Calculated properties

| Formula | Space group | Case | Functional | Remark | ΔE relative to the R-3m ordered structure (40% unlike pairs) [meV/atom] |
|---|---|---|---|---|---|
| SiSb2Te4 | R3m | ordered R3m structure with 30% unlike-atom pairs | r2SCAN+rVV10 | - | 0.564 |
| GeBi2Te4 | R3m | ordered R3m structure with 30% unlike-atom pairs | rev-vdW-DF2 | - | 7.589 |
| SrBi2S4 | R3m | R3m order with 10% unlike pairs | r2SCAN meta-GGA | doubtful: it includes the strain energy of another functional's geometry | 127.1 |
| InBi2Te4 | R3m | ordered R3m structure with 30% unlike-atom pairs | PET-OMat-S (machine-learned potential) | doubtful: it includes the strain energy of another functional's geometry | 15.16 |